Computed values

* tetragonal CuLiAuPSe₄ (I-4), uniaxial ε_[001] = +1.5%, ε_⊥ = 0: HSE calculated band gap 1.38 eV
* tetragonal Rh₂BaGeP (I4mm): GGA-PBEsol volume 20.1 Å³/atom
* tetragonal ZnSr₄O₅ (I4/mmm): MGGAC electron effective mass 0.47 m_e
* orthorhombic Rb₄CsCl₅ (Immm): r²SCAN static dielectric constant 5.1
* cubic Sc₆Mg₂C (Fm-3m): r²SCAN formation energy -0.27 eV/atom
* trigonal Al₃Ga₃P₂Sb₄ (P3m1), using the Ga₃Al₃As₂Sb₄ cell parameters: PET-MAD-S 1.6 (machine-learned potential) (remark: without LO-TO splitting) highest zone-center phonon 400 cm-1
* CrB-type ScSi, uniaxial ε_[010] = -3%, ε_⊥ = 0: HSE density of states within about 0.2 eV of the Fermi level 0.401 states/eV per atom, mean Fermi velocity 5.634 10⁵ m/s, energy relative to the unstrained cell 13.97 meV/atom, uniaxial stress, positive in tension -8.617 GPa
* cubic AlNaCs₂Br₆ (Fm-3m): r²SCAN density 4.076 g/cm³, mean distance to the nearest neighbour 2.829 Å, lattice constant a 10.90 Å, mean distance from Br to its nearest neighbour 2.521 Å